Q: What does rev-vdW-DF2//r²SCAN+rVV10 give for the reaction HfCl4 → HfCl3* + Cl* at a full inhibitor layer of bis(dimethylamino)dimethylsilane (bound by SiMe2(NMe2)2 → SiC6H17N2* + ½ H2; 2.0 per nm²) on Mo(110) (clean surface) (slab cell with a surface area of 1.54 nm²) (remark: not checked against measurements; the inhibitors move aside, over an unknown barrier)?
A: The reaction energy (from the separated reactants to the adsorbed products) is -1.73 eV.

Q: What does rev-vdW-DF2//r²SCAN+rVV10 give for the reaction Ru(cymene)(chd) → Ru(cymene)* + chd* (Ru(cymene)(chd) = (1,3-cyclohexadiene)(p-cymene)ruthenium) at a full inhibitor layer of aniline (bound by aniline → C6H6N* + ½ H2; 1.9 per nm²) on Ru(0001) (clean surface) (slab cell with a surface area of 1.57 nm²) (remark: not checked against measurements; a spectator ligand has slipped on or left its metal; its electronic state is in doubt)?
A: The reaction energy (from the separated reactants to the adsorbed products) is 0.36 eV.

Q: What does RPBE//rev-vdW-DF2 give for the conversion of Al(CH3)* + H* to Al* + CH4* over the copper (111) surface (remark: this method puts whole depositions too far uphill)?
A: The reaction energy (each species adsorbed separately) is 0.44 eV.

Task: estimate the RPBE//rev-vdW-DF2 result for cyclo[CH(O)CH2CHCHCHCH]* → cyclo[CH(O)CHCHCHCHCH]* + H* on Rh(111) (remark: not checked against measurements).
Answer: reaction energy (each species adsorbed separately) -0.40 eV

Task: estimate the r²SCAN+rVV10//rev-vdW-DF2 result for the reaction C2H4* → CH2CH* + H* on Si-terminated NiSi2(111) (remark: not checked against measurements).
Answer: reaction energy (each species adsorbed separately) 0.36 eV

Q: What does optB88-vdW//r²SCAN+rVV10 give for the reaction O-[C4H12NSi]* + MoO2Cl2 → O-MoOCl2(O[C4H12NSi])* at a full inhibitor layer of bis(dimethylamino)dimethylsilane (bound by SiMe2(NMe2)2 + H* → SiC4H12N* + C2H7N; 0.7 per nm²) on methylated a-SiO2 (SiOCH model) with 2.8 Si-CH3 and 1.4 OH per nm² (slab cell with a surface area of 1.45 nm²) (remark: not checked against measurements; one patch of a glass that a learned potential made; the slab may have a lower form)?
A: The reaction energy (from the separated reactants to the adsorbed products) is -0.36 eV.

Q: What does r²SCAN+rVV10//rev-vdW-DF2 give for the CH2C(CH2)C(CH2)CH2* ⟶ CH2C(CH)C(CH2)CH2* + H* dissociation on the mixed Ru/Si-terminated (110) facet of RuSi (CsCl type) (remark: not checked against measurements)?
A: The reaction energy (each species adsorbed separately) is 0.32 eV.

Task: estimate the r²SCAN+rVV10//rev-vdW-DF2 result for the reaction (Cp)* → cyclo[CCHCHCHCH]* + H* on Ni/Si-terminated NiSi(010) (axes b < a < c) (remark: not checked against measurements).
Answer: reaction energy (each species adsorbed separately) 0.28 eV

Task: estimate the optB88-vdW//rev-vdW-DF2 result for the reaction cyclo[C(CH2CH3)(SiCl)CHCHCHCH]* → (EtCp)* + SiCl* on Si-terminated IrSi(011) (axes b < a < c) (remark: not checked against measurements).
Answer: reaction energy (each species adsorbed separately) 0.12 eV

Task: estimate the rev-vdW-DF2 result for the reaction hfac* → CHC(CF3)O* + CF3CO* on Ir(211) (hfac: hexafluoroacetylacetonate) (remark: not checked against measurements).
Answer: reaction energy (each species adsorbed separately) -0.48 eV

Q: What does RPBE//rev-vdW-DF2 give for the reaction Co(tmeda)Cl2* → CoCl2* + tmeda* on Co(0001) (tmeda: tetramethylethylenediamine) (remark: this method puts whole depositions too far uphill; a bond is so stretched that an adsorbate may be little more than its pieces)?
A: The reaction energy (each species adsorbed separately) is 0.65 eV.

Task: estimate the optB88-vdW//rev-vdW-DF2 result for the reaction Al(Cp)* → Al* + (Cp)* on Al/Sc-terminated Al3Sc(111) (remark: this method puts whole depositions too far uphill).
Answer: reaction energy (each species adsorbed separately) -0.63 eV